Task: estimate the PBEsol + Boltzmann transport with a constant mean free path result for orthorhombic LuNi (space group Pnma) (r2SCAN structure, axes b < c < a) (remark: the same calculation in r2SCAN missed its lab check; so anisotropic that a polycrystal's value can lie far from the mean).
Answer: apparent carrier concentration from the magnitude of the mean Hall coefficient at 295 K 14.1 ×10²² cm⁻³ and Hall mobility per nm of mean free path at 295 K 0.325 cm²/(V s)

Task: estimate the r2SCAN + Boltzmann transport with a constant mean free path result for tetragonal BaAuSn3 (space group I4mm) (r2SCAN structure) (remark: this method missed its lab check; so anisotropic that a polycrystal's value can lie far from the mean).
Answer: apparent carrier concentration from the magnitude of the mean Hall coefficient at 295 K 0.538 ×10²² cm⁻³ and Hall mobility per nm of mean free path at 295 K 4.55 cm²/(V s)

Q: What does PBEsol + Boltzmann transport with a constant mean free path give for YAg (space group Pm-3m) (r2SCAN structure) (remark: the same calculation in r2SCAN missed its lab check)?
A: The apparent carrier concentration from the magnitude of the mean Hall coefficient at 295 K is 4.33 ×10²² cm⁻³ and the Hall mobility per nm of mean free path at 295 K is 1.12 cm²/(V s).

Task: estimate the LAK + Boltzmann transport with a constant mean free path result for monoclinic TaS3 (space group P21/m) (r2SCAN structure, axes b < a < c) (remark: the same calculation in r2SCAN missed its lab check; without dispersion, so weakly bound layers or chains may lie too far apart; so anisotropic that a polycrystal's value can lie far from the mean; numerically unsure, as it hardly conducts in one direction).
Answer: apparent carrier concentration from the magnitude of the mean Hall coefficient at 295 K 0.264 ×10²² cm⁻³